Calculated properties

We ran py-sc-fermi, on r2SCAN's energies with HSE06's band edges on triclinic TiSn₄O₁₀ in P1̄ (remark: or more) and found that its log10 of the dissolved donor atoms per cm³ is 21.1.